Calculations on orthorhombic Ag3Sb2 (Ibam) with BEEF-vdW (remark: doubtful: it includes the strain energy of another functional's geometry) yield a ΔHf of 0.15 eV atom⁻¹.
With MS-PBEl, we obtain for monoclinic CaCuF6 (C2/m) (remark: doubtful: it includes the strain energy of another functional's geometry) a ΔHf of -2.01 eV atom⁻¹.
Calculations on rhombohedral NbSi7C3Ge5 (R3m) with PBEsol yield a ΔHf of 0.33 eV atom⁻¹.
Calculations on trigonal SnPt2S3Se3 (P3m1) with PET-MAD-S 1.6+D3(BJ) (machine-learned potential) yield a ΔHf of -0.47 eV atom⁻¹.